Simulation summary

SevenNet-l3i5 (machine-learned potential) predicts that Ta₅Ga₂C₃ in R-3m, #166 has an elastic constant C44 of 87.90 GPa and a Poisson's ratio (Hill average) of 0.332.
rev-vdW-DF2 gives a neutral Te-site vacancy (V_Te) (site 5 of 6) in WMo₃S₂Te₆ in Cm, #8 (supercell of 24 atoms) (remark: doubtful) a net spin moment of the cell of 0.198 μB and a largest spin moment on one atom of 0.070 μB.
SCAN+rVV10 gives W on the Si site (W_Si) in B20 nickel monosilicide in P2₁3, #198 (1 of 16 replaced) (remark: doubtful: it includes the strain energy of another functional's geometry) a substitution energy of 1.10 eV.
r²SCAN+D3(BJ)+SOC predicts that Se on the Te site (Se_Te) (next to 1 Ac, 3 Na and 2 Sb) in Na₂AcSbTe₄ in P2/m, #10 (1 of 16 replaced) (remark: doubtful: it includes the strain energy of another functional's geometry) has a substitution energy of -0.35 eV.
GW (G0W0@r²SCAN) predicts that InAl₃GaSb₅ in Cm, #8 has a theoretical band gap of 1.48 eV.
HSE06 gives a neutral Se vacancy (site 3 of 4) in SnGeSi2Se8 in C2 (48-atom cell) a theoretical widest gap near the Fermi level of 2.365 eV and a theoretical gap between filled and empty levels of 2.365 eV.
PET-OMat-S (machine-learned potential) gives Sr₆S₅Se in C2/m, #12 a bulk modulus of 45 GPa.
PBEsol predicts that Mg₂Pd₄AuBi(11-20) surface in R-3m, #166 (11.3 Å thick film) has a work function of 4.35 eV.
PET-OMat-S (machine-learned potential) predicts that a neutral Co-site vacancy (V_Co) in CoAgCu₄ in P4mm, #99 (relative to the pure elements, supercell of 54 atoms) has a defect formation energy of 0.79 eV.
optB86b-vdW gives a neutral Hf-site vacancy (V_Hf) (site 3 of 3) in MgHf₃Pd₄ in P4/mmm, #123 (supercell of 32 atoms) a density of states within about 0.4 eV of the Fermi level of 0.726 states/eV per atom.
rVV10 gives a neutral Ga interstitial in In4Ga4S3Se5 in P3m1 (48-atom cell, from the pure elements) a defect formation energy of 1.21 eV.
r²SCAN+D4 predicts that BaBePH(11-20) surface in P3m1, #156 (13.9 Å thick film) has a surface energy of 0.66 J/m2.
PBE0 predicts that a neutral S vacancy (site 4 of 5) in TiPt4S10 in P-3m1 (45-atom cell) has a theoretical widest gap near the Fermi level of 1.001 eV and a theoretical gap between filled and empty levels of 1.001 eV.
SevenNet-l3i5 (machine-learned potential) predicts that Co₂Pt₃Cu in P4/mmm, #123 (remark: without LO-TO splitting) has a top optical phonon of 271 cm-1.
r²SCAN gives In substituting for Ti in geikielite (MgTiO3) in R-3 (1 in 8) a net spin moment of the cell of 1 μB and a largest spin moment on one atom of 0.163 μB.
SevenNet-0 (machine-learned potential) gives Zr₄AuAs in P4/mcc, #124 a shear modulus (Hill average) of 7.05 GPa, a Young's modulus (Hill average) of 20.47 GPa, an elastic constant C11 of 139.7 GPa, an elastic constant C12 of 108.9 GPa, an elastic constant C13 of 104.7 GPa and an elastic constant C33 of 89.17 GPa.
r²SCAN gives the (001) surface of TiVSn in I4/mmm (21.4 Å film) a density of states within about 0.2 eV of the Fermi level of 0.622 states/eV per atom.
vdW-DF-cx gives Cd₂Zn₃S₂Te₃(11-20) surface in R3m, #160 (4.2 Å thick film) an electron affinity of 3.12 eV.
r²SCAN+rVV10 predicts that ZrRhAs(110) surface in F-43m, #216 (4.3 Å thick film) has a theoretical smallest direct gap of 0.580 eV.
HSE06 gives a neutral Te vacancy (site 2 of 7) in HgZn7SeTe7 in Pm (32-atom cell) a theoretical widest gap near the Fermi level of 1.560 eV and a theoretical gap between filled and empty levels of 1.560 eV.
PET-MAD-S 1.6 (machine-learned potential) predicts that Au₃InAl in P2₁/m, #11 has a lowest optical phonon at the zone centre (negative if imaginary) of 30.33 cm⁻¹.
MACE-MPA-0 (machine-learned potential) predicts that neutral antisite La on the Cu sublattice (La_Cu) (9-fold site) in La₃Cu₄Zn₇ in C2/m, #12 (relative to the pure elements, supercell of 28 atoms) has a defect formation energy of 0.90 eV.
TASK gives BaPdO₃ in C2/m, #12 (remark: doubtful) a mean electron mass of 1.35 m_e.
PBEsol predicts that Cs2SnBr4I2 in I4/mmm has a lowest optical phonon at the zone centre (negative if imaginary) of 14.23 cm⁻¹.
PBEsol+DMFT gives Si on the As site (Si_As) (site 3 of 4) in Hf₂Zr₂Ni₃As₈ in P-4m2, #115 (x_Si = 12.5%) a largest lasting moment of a d shell in the paramagnet of 0.069 μB and a largest instantaneous moment of a d shell of 0.962 μB.
r²SCAN predicts that a neutral At-site vacancy (V_At) (site 3 of 3) in Li₃LaAt₆ in C2, #5 (relative to the pure elements, supercell of 30 atoms) has a defect formation energy of 3.51 eV.
optB88-vdW gives Sc4RhGa3 in P4/mmm (remark: doubtful: it includes the strain energy of another functional's geometry) an energy of formation of -0.73 eV/atom.
PBEsol predicts that Mg₃La₄Y(110) surface in P4/mmm, #123 (13.6 Å thick film) has a density of states within about 0.2 eV of the Fermi level of 1.347 states/eV per atom.
HSE06 gives I on the Se site (I_Se) (site 3 of 3) in W₃MoSe₃Te₅ in Cm, #8 (1 of 6 replaced) a theoretical gap between filled and empty levels of 0.000 eV.
PET-OMat-S (machine-learned potential) gives Sr3Au4Cu2 in C2/m (remark: without LO-TO splitting) a top optical phonon of 172 cm-1.
r²SCAN+SOC gives a neutral Ga-site vacancy (V_Ga) (site 1 of 3) in Ba₂PdAu₃Ga₄ in P-4m2, #115 (supercell of 30 atoms) a density of states within about 0.4 eV of the Fermi level of 0.521 states/eV per atom.
r²SCAN gives Ag₂CdSiSeTe₃(010) surface in Cm, #8 (8.8 Å thick film) an electron affinity of 4.28 eV.